First-principles data

Calculations on a substitutional carbon impurity at the silicon site next to a substitutional fluorine impurity at the oxygen site in α-quartz SiO<sub>2</sub> (P3<sub>2</sub>21) (charge +1, C1 symmetry, local vibrational mode: the 2nd highest of 4) with r²SCAN (remark: its lab check passed, but had no case like this) yield a harmonic frequency ω of 1506 cm^-1 and a harmonic frequency with ¹³C substituted for ¹²C at the defect C atom of 1467 cm^-1.
With r2SCAN+rVV10, we obtain for the band of the antisymmetric Ge-H stretch of GeH3 bonded to Ge (2 modes per cell) at the reacting site after the step GeH4(g) → GeH3* + H* (at neighbouring atoms of two dimers in one row (bare Ge and bare Ge)) on clean 2×1-reconstructed Si(001) surface (2.4 nm² cell) (remark: the product may have lower forms) an intensity-weighted ⟨ν̃_harm⟩ of 2158 cm^-1, a Morse-corrected vibrational frequency of 2081 cm^-1 and a harmonic vibrational frequency upon H-to-D isotopic substitution of 1539 cm^-1.